Computed values

wurtzite GaAs [P63mc] by GFN1-xTB (tight binding) => shear modulus (Hill average) 29.79 GPa, Young's modulus (Hill average) 75.82 GPa, elastic constant C11 98.42 GPa, elastic constant C12 38.01 GPa, elastic constant C13 27.56 GPa, elastic constant C33 117.5 GPa; vs measured: GaAs (F-43m): shear modulus = 48.7 GPa, Young's modulus = 116 GPa
monoclinic HfN₃NbTa [P2₁/m] by PET-OMat-S (machine-learned potential) => shear modulus (Hill average) 129.9 GPa, Young's modulus (Hill average) 336.8 GPa, Poisson's ratio (Hill average) 0.296, longitudinal speed of sound in a polycrystal 6.071 km/s, transverse speed of sound in a polycrystal 3.267 km/s, elastic Debye temperature 484.7 K
zinc-blende SiGe [F-43m] by GGA-PBEsol => shear modulus (Hill average) 56.30 GPa, Young's modulus (Hill average) 137.3 GPa, energy relative to the Imm2 structure 4.70 meV/atom
cubic rubidium hydride (RbH) [Fm3̄m], at the lattice parameters of KH by MACE-MPA-0 (machine-learned potential) => shear modulus (Hill average) 9.37 GPa, Young's modulus (Hill average) 25.13 GPa, elastic constant C11 55.97 GPa, elastic constant C12 11.52 GPa, elastic constant C44 4.79 GPa
ZrMn4Al8 [I4/mmm] by MACE-MPA-0 (machine-learned potential) => shear modulus (Hill average) 73.33 GPa, Young's modulus (Hill average) 178.0 GPa, elastic constant C11 253.9 GPa, elastic constant C12 39.12 GPa, elastic constant C13 44.36 GPa, elastic constant C33 178.7 GPa
rock-salt indium(III) nitride by GFN1-xTB (tight binding) => shear modulus (Hill average) 73.02 GPa, Young's modulus (Hill average) 183.6 GPa, elastic constant C11 292.3 GPa, elastic constant C12 42.84 GPa, elastic constant C44 50.23 GPa, Poisson's ratio (Hill average) 0.257
trigonal ordered Mg₀.₅Zn₀.₅Se [P3m1] by LDA => shear modulus (Hill average) 18.01 GPa, Young's modulus (Hill average) 49.06 GPa, energy relative to the R-3m structure -42.41 meV/atom
orthorhombic BaCaHf₂O₆ [Pmm2] by r²SCAN => shear modulus (Hill average) 86.73 GPa, Young's modulus (Hill average) 220.0 GPa, Poisson's ratio (Hill average) 0.268, longitudinal speed of sound in a polycrystal 6.061 km/s, transverse speed of sound in a polycrystal 3.412 km/s
MgTe [Fm-3m], started as P3221 by LDA => shear modulus (Hill average) 36.12 GPa, Young's modulus (Hill average) 88.16 GPa
monoclinic AlFeN₂O₈ [C2] by SevenNet-l3i5 (machine-learned potential) => shear modulus (Hill average) 17.48 GPa, Young's modulus (Hill average) 47.63 GPa
orthorhombic Hf₂Si₄TaTi [Pmmm] by MACE-MPA-0 (machine-learned potential) => shear modulus (Hill average) 45.22 GPa, Young's modulus (Hill average) 121.7 GPa
rhombohedral AlAsGaSb [R3m] by PET-OMAD-S (machine-learned potential) => shear modulus (Hill average) 30.20 GPa, Young's modulus (Hill average) 76.45 GPa, elastic constant C11 97.06 GPa, elastic constant C12 31.59 GPa, elastic constant C13 30.76 GPa, elastic constant C33 109.2 GPa